Computed values

spinel Al₂CdS₄(210) surface in Fd3̄m by r2SCAN meta-GGA → specific surface energy 0.68 J m-2
AcCsO₂(001) surface in P4/nmm by r²SCAN+rVV10 → specific surface energy 0.40 J m-2
BMg(101̄0) surface in R3̄m, a different cut by r2SCAN meta-GGA → work function φ 3.53 eV
Ba₄CuNiO₁₂Ti₂ in Cm by r2SCAN meta-GGA → formation energy per atom -2.57 eV/atom
Cd₄O₉Ta₂ in P2₁/c by r2SCAN meta-GGA → bulk elastic modulus 170 GPa
Cl₆F₆Hf₃Se₁₀W₅ in Amm2 by r²SCAN+rVV10 → formation energy per atom -1.81 eV/atom
Cu₁₈Ga₈In₉O₃₆Tl in P3̄m1 by r2SCAN meta-GGA → total magnetic moment per atom 0.00 μB/atom
AlBr₆La in P4₁22 by r2SCAN meta-GGA → total magnetic moment per atom 0.00 μB/atom
CsNdTe₂ in R3̄m by r²SCAN+rVV10 → ρ 5.38 g/cc, decomposition energy (negative if stable) -101 meV/atom
BaTb2S4 in Pnma by HSE06 hybrid DFT (remark: 4f levels left out) → calculated E_gap 2.62 eV
Be₄Se₃Te(112̄0) surface in P3m1 by r²SCAN+rVV10 → IP 5.54 eV
BaO₈Pd₆ in Fm3̄m by r2SCAN meta-GGA (remark: the magnetic order is undecided) → largest atomic magnetic moment 0.12 Bohr magnetons, magnetisation μ0M 0.09 T, magnitude of the spin polarisation P at the Fermi energy 52 %
Ni₃Pt₉ScTi₃ in P4/mmm by r2SCAN meta-GGA → total magnetic moment per atom 0.00 μB/atom
In8Ga3AlAs12 in I-4 by HSE06 hybrid DFT → calculated E_gap 0.72 eV
F₂Ga₄O₅ in C2/m by rev-vdW-DF2 → formation energy per atom -2.10 eV/atom
CaFe₄Ga₂ in P4₂/mnm by r2SCAN meta-GGA → formation energy per atom -0.06 eV/atom